DFT results

ZrPt3Se8 [#10], under an applied pressure of 4 GPa by GFN1-xTB (tight binding) → near-Fermi-level density of states (DOS, window half-width ≈ 0.4 eV) 0.506 states/eV per atom
HfZrTi2Si2Ge2 [Pm], -2% biaxial strain in the (100) plane by DFT-PBE → near-Fermi-level density of states (DOS, window half-width ≈ 0.4 eV) 0.396 states/eV per atom, strain energy 10.68 meV atom⁻¹, mean in-plane normal stress in the tension-positive convention -5.061 GPa
NbVO4 [#31], uniaxial strain ∥ [010]: +2.25% by DFT-PBEsol → near-Fermi-level density of states (DOS, window half-width ≈ 0.4 eV) 0.440 states/eV per atom, near-E_F spin polarization 64.46 %, highest spin moment of any atom 1.592 μB, strain energy 2.223 meV atom⁻¹, σ (uniaxial, tension positive) 3.105 GPa
Ta3HfC2 [#194], cell parameters taken from Ta3AlC2 by DFT-PBEsol → near-Fermi-level density of states (DOS, window half-width ≈ 0.4 eV) 0.549 states/eV per atom
Mg3Cu5S7Se [P3m1] by optB88-vdW → near-Fermi-level density of states (DOS, window half-width ≈ 0.4 eV) 0.560 states/eV per atom
Fe6PtPd5 [#123] by DFT (r2SCAN) → near-Fermi-level density of states (DOS, window half-width ≈ 0.4 eV) 0.638 states/eV per atom, near-E_F spin polarization -59.55 %, highest spin moment of any atom 3.231 μB
Sc3B5Sb8 [#156], cell parameters taken from Al3B5Sb8 by PBE+D3(BJ) → near-Fermi-level density of states (DOS, window half-width ≈ 0.4 eV) 0.572 states/eV per atom
Si2CGe [#156], under biaxial strain of -0.5% in the (0001) plane by GFN1-xTB (tight binding) → near-Fermi-level density of states (DOS, window half-width ≈ 0.4 eV) 0.125 states/eV per atom
Co3TlN [#221], in the ferromagnetic phase by DFT-PBE → near-Fermi-level density of states (DOS, window half-width ≈ 0.4 eV) 0.881 states/eV per atom, near-E_F spin polarization -48.75 %, highest spin moment of any atom 0.940 μB
MoFe2Al [#139], under biaxial strain of +2.25% in the (001) plane by DFT-PBEsol → near-Fermi-level density of states (DOS, window half-width ≈ 0.4 eV) 0.677 states/eV per atom, highest spin moment of any atom 1.136 μB, strain energy 13.77 meV atom⁻¹, mean in-plane normal stress in the tension-positive convention 8.129 GPa
Sn3As4 [#220], under an applied pressure of 20 GPa by DFT-PBE → near-Fermi-level density of states (DOS, window half-width ≈ 0.4 eV) 0.523 states/eV per atom
ordered MoReS3.5Se0.5 [#156] by DFT-PBE → near-Fermi-level density of states (DOS, window half-width ≈ 0.4 eV) 0.396 states/eV per atom